{"compound": "interstitial H in amorphous In-Al-Zn oxide (In:Al:Zn = 3:1:2)", "system": "charge 0, with H bonded to Zn at 1.67 Å, Zn at 1.71 Å, and 2.50 Å from the nearest O", "method": "DFT (r2SCAN)", "remark": "a learned potential made the glass", "Bader charge of H [e]": -0.24}
{"compound": "TaSi2", "space_group": "P6222", "system": "H trapped at a vacancy of Ta, H next to 2 Si and 1 Ta", "method": "DFT (r2SCAN)", "Bader charge of H [e]": -0.54, "Bader volume of H [Å³]": 5.2}